compound; space group; case; method; remark; result; expt.
NiMn; P4/mmm, tetragonal; -; revPBE; -; "density of states within about 0.4 eV of the Fermi level 0.907 states/eV per atom; largest spin moment on one atom 2.780 μB"; -
L12 Pt₃Ge; Pm3̄m, cubic; -; DFT (PBEsol); -; calculated band gap 0.00 eV; -
PbSb2O6-type calcium metaantimonate; -; biaxial ε∥ = +1.6%, (101̄0) plane; HSEsol; -; calculated band gap 4.40 eV; unstrained CaSb2O6 (layered structure, P-31m): band gap = 3.6 eV
Sc2Mo4Al3C3; Cmcm; -; DFT (PBE); -; volume 14.3 Å³/atom; -
GaAlN₂; P3m1, trigonal; ordered P3m1 structure with 33% unlike-atom pairs; PW91; doubtful: it includes the strain energy of another functional's geometry; formation energy -0.98 eV/atom; -
SnSSe; -; 2D slab, ε_biax = +2% in plane; CHGNet 0.3.0 (machine-learned potential); -; lowest optical phonon at the zone centre (negative if imaginary) 103.7 cm⁻¹; -
GaInSb2; C2/m; -; DFT (LDA); without LO-TO splitting; highest zone-center phonon 143 cm-1; -
Cu₃NbSe₂S₂; Cmm2, orthorhombic; biaxial ε∥ = -0.5%, (001) plane; hybrid DFT (HSE06); -; calculated band gap 2.38 eV; -
CdZnTe₂; P4̄m2, tetragonal; biaxial ε∥ = -2.4%, (110) plane; DFT (r2SCAN); without LO-TO splitting; highest zone-center phonon 172 cm-1; -
In₃Sn; Cmmm, orthorhombic; biaxial ε∥ = +1.5%, (010) plane; DFT (LDA); doubtful; mean Fermi velocity 10.12 10⁵ m/s; -
iron(III) phosphide (FeP); Pnma, orthorhombic; constrained to the FeAs lattice; DFT (PBEsol); -; "density of states within about 0.4 eV of the Fermi level 0.575 states/eV per atom; largest spin moment on one atom 1.187 μB"; unstrained FeP (MnP type, Pnma): ordered moment = 0.41 μB (for Fe, double helix)
NiV₂; Fm3̄m, cubic; -; DFT (PBEsol); -; formation energy 0.49 eV/atom; -
Si₂GeSn; P3m1, trigonal; under uniaxial strain of +2.25% in the [112̄0] direction, other dimensions fixed; PET-OMAD-S (machine-learned potential); -; "energy relative to the unstrained cell 4.102 meV/atom; uniaxial stress, positive in tension 2.415 GPa"; -
WAsBr; P6̄m2, hexagonal; -; PBE+D3(BJ); -; volume 19.2 Å³/atom; -
ReSSe; P3m1; -; PBE+D3(BJ); -; formation energy -0.24 eV/atom; -
Ta₃WS₈; Imm2, orthorhombic; -; r2SCAN+rVV10; -; density of states within about 0.4 eV of the Fermi level 0.478 states/eV per atom; -
wurtzite GaN; P63mc; +1% biaxial strain in the (0001) plane; DFT (PBEsol); -; "lattice constant a 3.214 Å; lattice constant c 5.159 Å; density 6.027 g/cm³; mean distance to the nearest neighbour 1.956 Å; shortest distance from Ga to its first shell of neighbours 1.956 Å; longest distance from Ga to its first shell of neighbours 1.957 Å"; "unstrained GaN (wurtzite, P63mc): density = 6.15 g/cm³ (300 K); unstrained GaN (α, P63mc): a = 3.189, c = 5.184 Å"
TaIrCo₂; P4/mmm, tetragonal; -; DFT (PBEsol); -; "density of states within about 0.2 eV of the Fermi level 0.822 states/eV per atom; mean Fermi velocity 3.054 10⁵ m/s"; -
Hf₂ZrO₆; I4/mmm, tetragonal; -; DFT (PBEsol); -; electron effective mass 0.90 m_e; -
bütschliite K₂CaC₂O₆; -; +1.5% [11̄00] uniaxial strain; PBEsol+D3; -; "hole mass (harmonic mean over directions) 2.165 m_e; energy relative to the unstrained cell 0.875 meV/atom; uniaxial stress, positive in tension 1.407 GPa"; -
CsB₂C₆; Amm2, orthorhombic; +1.6% [010] uniaxial strain; DFT (PBE); doubtful: the k-mesh, or the interpolation on it, may be too coarse; density of states within about 0.2 eV of the Fermi level 0.234 states/eV per atom; -
TaZrCN; R3m, rhombohedral; -; DFT (PBEsol); -; formation energy -1.25 eV/atom; -
Li₂HfVO₄; P4/mmm, tetragonal; -; DFT (PBEsol); -; "lattice constant a 4.243 Å; lattice constant c 4.062 Å; density 6.980 g/cm³; mean distance to the nearest neighbour 2.031 Å"; -
C₂Si; P3m1, trigonal; biaxial ε∥ = -3.6%, (0001) plane; DFT (PBE); -; strain normal to the (0001) plane 0.782 %; -